Formula, Case, Method, Remark, Standard free energy change ΔG° at 25 °C [kJ/mol]
"the aqueous conversion of [Cu(C4H2O4)(H2O)2]⁻ (T-shaped, singlet, ligand bound by 1 carboxyl O) to [Cu(C4H3O4)(OH)]⁻ (linear, singlet, ligand bound by 1 carboxyl O, protonated at carboxyl O)", "balanced by liquid water; ligand, in any protonation state: maleate", PBE0-D3(BJ)/SMD//B3LYP-D4 with no outer waters, not checked against measurements, -9.2
"aqueous conversion of [Sc(SO4)2(H2O)4]⁻ (pentagonal bipyramidal, singlet, ligand bound by 3 sulfuryl O) to [Sc(SO4)2(H2O)3]⁻ (pentagonal bipyramidal, singlet, ligand bound by 4 sulfuryl O)", "balanced by liquid water; ligand, in any protonation state: sulfate", PBE0-D3(BJ)/SMD//B3LYP-D4 with no outer waters, not checked against measurements, -6.5
"the aqueous conversion of [Ce(H2PO4)2(H2O)7]²⁺ (tricapped trigonal prismatic, singlet, ligand bound by 2 phosphoryl O, protonated at phosphoryl O ×4) to [Ce(H2PO4)2(H2O)6]²⁺ (square antiprismatic, singlet, ligand bound by 2 phosphoryl O, protonated at phosphoryl O ×4)", "balanced by liquid water; ligand, in any protonation state: phosphate", r2SCAN-D4/SMD//B3LYP-D4 with no outer waters, not checked against measurements, -5.8
"aqueous conversion of [Pd(C2H7NO)2]²⁺ (square planar, singlet, ligand bound by 2 alcohol OH and 2 amine N, protonated at coordinated alcohol O ×2) to [Pd(C2H7NO)2(H2O)]²⁺ (square planar, singlet, ligand bound by 1 alcohol OH and 2 amine N, protonated at alcohol O and coordinated alcohol O)", "balanced by liquid water; ligand, in any protonation state: ethanolamine", LC-ωPBE-D3(BJ)/SMD//B3LYP-D4 with no outer waters, not checked against measurements, 14.0